{"formula": "InGaZnO4 (amorphous, low density, 5.53 g/cm³)", "case": "O atom (bonded to 1 In and 2 Ga; 3.97 Å from the defect) (the higher in shift of 2 such) at interstitial H (charge +1; as a hydroxyl; nearest metals Zn at 2.3 Å, Zn at 2.4 Å, In at 2.5 Å, Ga at 2.7 Å and Ga at 3.4 Å)", "xc": "DFT (r2SCAN)", "remark": "not checked against measurements; a learned potential made the glass; without the cell's charged background, about 0.2 eV higher per unit of positive charge; with the core hole its sign may differ", "initial-state O 1s binding energy relative to the average for oxygen in the defect-free film [eV]": 0.52, "defect-induced initial-state shift in the O 1s binding energy of the same atom [eV]": 0.05}
{"formula": "amorphous In-Ga-Zn oxide (In:Ga:Zn = 4:2:3)", "case": "O atom (bonded to 1 In, 1 Ga and 1 Zn; 3.67 Å from the defect) at interstitial H (charge -1; as H on metal; nearest metals In at 1.8 Å, Zn at 1.8 Å, Ga at 2.8 Å, In at 2.9 Å and Zn at 3.0 Å)", "xc": "DFT (r2SCAN)", "remark": "not checked against measurements; a learned potential made the glass; usually not the lowest form at this charge; without the cell's charged background, about 0.2 eV higher per unit of positive charge; with the core hole its sign may differ", "initial-state O 1s binding energy relative to the average for oxygen in the defect-free film [eV]": -0.09, "defect-induced initial-state shift in the O 1s binding energy of the same atom [eV]": 0.00}
{"formula": "amorphous oxide with a metal composition of In:Ga:Zn = 5:1:3", "case": "O atom (bonded to 2 In and 1 Zn; to 3 In and 1 Zn without the defect; 2.29 Å from the defect) at an O vacancy (charge +2; the missing O was bonded to 2 In and 1 Zn; nearest metals Zn at 2.0 Å, In at 2.4 Å, In at 2.5 Å, In at 3.4 Å and In at 3.5 Å)", "xc": "DFT (r2SCAN)", "remark": "not checked against measurements; a learned potential made the glass; without the cell's charged background, about 0.2 eV higher per unit of positive charge; with the core hole its sign may differ", "initial-state O 1s binding energy relative to the average for oxygen in the defect-free film [eV]": 0.17, "defect-induced initial-state shift in the O 1s binding energy of the same atom [eV]": 0.36}
{"formula": "amorphous oxide with a metal composition of In:Ga:Zn = 1:3:6", "case": "O atom (bonded to 1 Ga and 3 Zn; 3.17 Å from the defect) at an O vacancy holding two H (charge +2; as one H on metal and a hydroxyl; the missing O was bonded to 1 Ga and 3 Zn; nearest metals Ga at 1.8 Å, Zn at 2.1 Å, Zn at 2.3 Å, Zn at 2.8 Å and Zn at 3.3 Å)", "xc": "DFT (r2SCAN)", "remark": "not checked against measurements; a learned potential made the glass; the structure isn't a minimum in HSE06; without the cell's charged background, about 0.2 eV higher per unit of positive charge; with the core hole its sign may differ", "initial-state O 1s binding energy relative to the average for oxygen in the defect-free film [eV]": 0.59, "defect-induced initial-state shift in the O 1s binding energy of the same atom [eV]": 0.46}
{"formula": "amorphous In-Ga-Zn oxide (In:Ga:Zn = 1:1:4)", "case": "O atom (bonded to 1 Ga and 3 Zn; 2.99 Å from the defect) at an O vacancy holding one H (charge -1; as H on metal; the missing O was bonded to 1 Ga and 3 Zn; nearest metals Ga at 1.7 Å, Zn at 2.0 Å, Zn at 2.5 Å, Zn at 2.6 Å and Zn at 3.3 Å)", "xc": "DFT (r2SCAN)", "remark": "not checked against measurements; a learned potential made the glass; it may ionize in a larger cell; metals trap two of the electrons, and in HSE06 such forms are almost never as stable as charge +1; includes a lasting rearrangement of the glass; without the cell's charged background, about 0.2 eV higher per unit of positive charge; with the core hole its sign may differ", "initial-state O 1s binding energy relative to the average for oxygen in the defect-free film [eV]": 0.17, "defect-induced initial-state shift in the O 1s binding energy of the same atom [eV]": -0.03}
{"formula": "amorphous oxide with a metal composition of In:Ga:Zn = 3:2:1", "case": "O atom (bonded to 2 Ga and 1 Zn; 3.42 Å from the defect) at an O vacancy holding one H (charge +1; as H on metal; the missing O was bonded to 2 In, 1 Ga and 1 Zn; nearest metals Ga at 1.9 Å, Zn at 2.5 Å, In at 2.7 Å, In at 3.1 Å and In at 3.6 Å)", "xc": "DFT (r2SCAN)", "remark": "not checked against measurements; a learned potential made the glass; without the cell's charged background, about 0.2 eV higher per unit of positive charge; with the core hole its sign may differ", "initial-state O 1s binding energy relative to the average for oxygen in the defect-free film [eV]": 0.35, "defect-induced initial-state shift in the O 1s binding energy of the same atom [eV]": 0.19}
{"formula": "amorphous oxide with a metal composition of In:Ga:Zn = 10:1:1", "case": "O atom (bonded to 2 In and 1 Ga; 2.80 Å from the defect) at interstitial H (charge -1; as H on metal; nearest metals In at 1.9 Å, In at 2.3 Å, In at 2.9 Å, Ga at 3.1 Å and Ga at 3.4 Å)", "xc": "DFT (r2SCAN)", "remark": "not checked against measurements; a learned potential made the glass; usually not the lowest form at this charge; without the cell's charged background, about 0.2 eV higher per unit of positive charge; with the core hole its sign may differ", "initial-state O 1s binding energy relative to the average for oxygen in the defect-free film [eV]": -0.21, "defect-induced initial-state shift in the O 1s binding energy of the same atom [eV]": -0.11}
{"formula": "In2O3 in the amorphous phase", "case": "O atom (bonded to 4 In; 3.65 Å from the defect) (the lower in shift of 2 such) at an O vacancy (charge +2; the missing O was bonded to 3 In; nearest metals In at 2.2 Å, In at 2.6 Å, In at 2.7 Å, In at 3.4 Å and In at 3.7 Å)", "xc": "DFT (r2SCAN)", "remark": "not checked against measurements; a learned potential made the glass; includes a lasting rearrangement of the glass; without the cell's charged background, about 0.2 eV higher per unit of positive charge; with the core hole its sign may differ", "initial-state O 1s binding energy relative to the average for oxygen in the defect-free film [eV]": 0.20, "defect-induced initial-state shift in the O 1s binding energy of the same atom [eV]": -0.15}
{"formula": "amorphous oxide with a metal composition of In:Ga:Zn = 3:1:2", "case": "O atom (bonded to 2 In and 2 Zn; 3.66 Å from the defect) at an O vacancy (charge +2; the missing O was bonded to 1 In, 2 Ga and 1 Zn; nearest metals Zn at 2.0 Å, In at 2.1 Å, Ga at 2.2 Å, Ga at 2.3 Å and In at 3.7 Å)", "xc": "DFT (r2SCAN)", "remark": "not checked against measurements; a learned potential made the glass; includes a lasting rearrangement of the glass; without the cell's charged background, about 0.2 eV higher per unit of positive charge; with the core hole its sign may differ", "initial-state O 1s binding energy relative to the average for oxygen in the defect-free film [eV]": -0.02, "defect-induced initial-state shift in the O 1s binding energy of the same atom [eV]": -0.15}
{"formula": "amorphous indium zinc oxide with an atomic In:Zn ratio of 5:1", "case": "O atom (bonded to 3 In and 1 Zn; 3.53 Å from the defect) at interstitial H (charge -1; as a hydroxyl; nearest metals In at 2.5 Å, In at 2.6 Å, In at 2.6 Å, In at 2.7 Å and In at 3.0 Å)", "xc": "DFT (r2SCAN)", "remark": "not checked against measurements; a learned potential made the glass; it may ionize in a larger cell; metals trap two of the electrons, and in HSE06 such forms are almost never as stable as charge +1; includes a lasting rearrangement of the glass; without the cell's charged background, about 0.2 eV higher per unit of positive charge; with the core hole its sign may differ", "initial-state O 1s binding energy relative to the average for oxygen in the defect-free film [eV]": 0.07, "defect-induced initial-state shift in the O 1s binding energy of the same atom [eV]": -0.53}
{"formula": "amorphous In-Zn oxide (In:Zn = 1:3)", "case": "O atom (bonded to 2 In and 2 Zn; 3.28 Å from the defect) at an O vacancy (charge 0; the missing O was bonded to 1 In and 3 Zn; nearest metals Zn at 1.7 Å, Zn at 1.9 Å, In at 2.2 Å, Zn at 2.4 Å and Zn at 3.1 Å)", "xc": "DFT (r2SCAN)", "remark": "not checked against measurements; a learned potential made the glass; it may ionize in a larger cell; with the core hole its sign may differ", "initial-state O 1s binding energy relative to the average for oxygen in the defect-free film [eV]": -0.21, "defect-induced initial-state shift in the O 1s binding energy of the same atom [eV]": -0.07}
{"formula": "amorphous In-Ga-Zn oxide (In:Ga:Zn = 1:1:2)", "case": "O atom (bonded to 1 In, 1 Ga and 2 Zn; 2.56 Å from the defect) at an O vacancy holding one H (charge -1; as H on metal; the missing O was bonded to 2 In and 2 Zn; nearest metals In at 1.7 Å, Zn at 1.9 Å, Zn at 2.0 Å, Zn at 2.6 Å and Zn at 3.3 Å)", "xc": "DFT (r2SCAN)", "remark": "not checked against measurements; a learned potential made the glass; it may ionize in a larger cell; metals trap two of the electrons, and in HSE06 such forms are almost never as stable as charge +1; includes a lasting rearrangement of the glass; without the cell's charged background, about 0.2 eV higher per unit of positive charge; with the core hole its sign may differ", "initial-state O 1s binding energy relative to the average for oxygen in the defect-free film [eV]": 0.03, "defect-induced initial-state shift in the O 1s binding energy of the same atom [eV]": 0.60}
{"formula": "amorphous oxide with a metal composition of In:Ga:Zn = 4:1:1", "case": "O atom (bonded to 4 In; 3.24 Å from the defect) at interstitial H (charge +1; as a hydroxyl; nearest metals Ga at 2.5 Å, In at 2.5 Å, In at 2.5 Å, Zn at 2.7 Å and In at 3.3 Å)", "xc": "DFT (r2SCAN)", "remark": "not checked against measurements; a learned potential made the glass; without the cell's charged background, about 0.2 eV higher per unit of positive charge; with the core hole its sign may differ", "initial-state O 1s binding energy relative to the average for oxygen in the defect-free film [eV]": -0.07, "defect-induced initial-state shift in the O 1s binding energy of the same atom [eV]": 0.06}
{"formula": "amorphous In-Ga-Zn oxide (In:Ga:Zn = 1:3:2)", "case": "O atom (bonded to 1 In and 2 Zn; 3.47 Å from the defect) at an O vacancy holding one H (charge +1; as H on metal; the missing O was bonded to 1 In and 2 Ga; nearest metals Ga at 1.9 Å, Ga at 1.9 Å, In at 2.7 Å, Zn at 3.4 Å and In at 3.5 Å)", "xc": "DFT (r2SCAN)", "remark": "not checked against measurements; a learned potential made the glass; without the cell's charged background, about 0.2 eV higher per unit of positive charge; with the core hole its sign may differ", "initial-state O 1s binding energy relative to the average for oxygen in the defect-free film [eV]": -0.52, "defect-induced initial-state shift in the O 1s binding energy of the same atom [eV]": 0.10}
{"formula": "amorphous oxide with a metal composition of In:Ga:Zn = 1:2:1", "case": "O atom (bonded to 2 Ga and 1 Zn; 2.73 Å from the defect) at an O vacancy holding two H (charge 0; as two H on metals; the missing O was bonded to 1 In, 2 Ga and 1 Zn; nearest metals Zn at 1.9 Å, Ga at 2.0 Å, In at 2.2 Å, Ga at 3.0 Å and Ga at 3.2 Å)", "xc": "DFT (r2SCAN)", "remark": "not checked against measurements; a learned potential made the glass; includes a lasting rearrangement of the glass; with the core hole its sign may differ", "initial-state O 1s binding energy relative to the average for oxygen in the defect-free film [eV]": 0.07, "defect-induced initial-state shift in the O 1s binding energy of the same atom [eV]": -0.02}
{"formula": "amorphous In-Ga-Zn oxide (In:Ga:Zn = 2:1:1)", "case": "O atom (bonded to 3 In and 1 Ga; to 2 In, 1 Ga and 1 Zn without the defect; 3.77 Å from the defect) at an O vacancy holding two H (charge +2; as one H on metal and a hydroxyl; the missing O was bonded to 1 In, 1 Ga and 1 Zn; nearest metals Ga at 1.8 Å, Zn at 2.1 Å, In at 2.1 Å, Ga at 3.0 Å and Zn at 3.6 Å)", "xc": "DFT (r2SCAN)", "remark": "not checked against measurements; a learned potential made the glass; includes a lasting rearrangement of the glass; without the cell's charged background, about 0.2 eV higher per unit of positive charge; with the core hole its sign may differ", "initial-state O 1s binding energy relative to the average for oxygen in the defect-free film [eV]": 0.11, "defect-induced initial-state shift in the O 1s binding energy of the same atom [eV]": -0.18}